Calculated properties

At the HSE06 level, GeSiAs2O (space group Cc) shows a calculated energy band gap of 1.4 eV.